DFT results

r2SCAN+rVV10 run on CsAsTe₂ in No. 15 finished: mean atomic volume = 43 Å³ per atom
r²SCAN run on AlFeSc in No. 63 finished: computed bandgap energy = 0.0 eV
r²SCAN run on KAg3Mn(CN)6 in P312 finished: density = 2.93 g cm⁻³, signed distance to the hull of all other phases (positive above) = 298 meV/atom, cohesive energy of the solid = 4.99 eV atom⁻¹
r²SCAN run on PtPd₂ in No. 164, (10-10) facet finished: electron work function = 5.1 eV
r²SCAN run on BeTe in No. 216, (1 1 0) facet finished: surface formation energy = 0.5 J/m2
r²SCAN run on Pd₃RbO₆ in No. 12 finished: largest atomic magnetic moment = 0.53 Bohr magnetons, μ_0M_s = 0.00 T, ferromagnetic stabilization energy relative to the lowest competing magnetic order = -2 meV per magnetic atom
r²SCAN run on CuLaSe₂ in No. 14 finished: formation enthalpy = -1.5 eV atom⁻¹
r²SCAN run on cubic GaN, (1 1 0) facet finished: Ead (intact CH₄, r2SCAN) = -0.13 eV
r2SCANh run on MgAg₈As₇Se₁₆ in No. 2 finished: density = 6.09 g cm⁻³, signed distance to the hull of all other phases (positive above) = 71 meV/atom
r²SCAN run on Li12PtPa3Se16 in C2 finished: density = 5.35 g cm⁻³, signed distance to the hull of all other phases (positive above) = 46 meV/atom, cohesive energy of the solid = 3.97 eV atom⁻¹
HSE06 run on VCu₃Te₂Se₂ in No. 35 finished: computed bandgap energy = 1.2 eV
HSE06 run on CdCu₂GeSeS₃ in No. 31 finished: formation enthalpy = -0.5 eV atom⁻¹
r2SCAN+rVV10 run on Sc₃GeSe₂ in No. 12, (1 0 -1) facet finished: electron work function = 3.5 eV
r2SCAN+rVV10 run on IrAl₂O₆ in No. 136 finished: largest atomic magnetic moment = 0.34 Bohr magnetons, μ_0M_s = 0.00 T, abs((N_↑ − N_↓)/(N_↑ + N_↓)) at EF = 0.00 %, ferromagnetic stabilization energy relative to the lowest competing magnetic order = -14 meV per magnetic atom
HSE06 run on In₅La₃O₁₂ in No. 230, no spin finished: mean atomic volume = 15 Å³ per atom
DD-r2SCANH with spin-orbit coupling run on Ag₂SiS₃ in No. 14 finished: energy by which the lowest direct gap exceeds the band gap with the DD-r2SCANH functional = 0.19 eV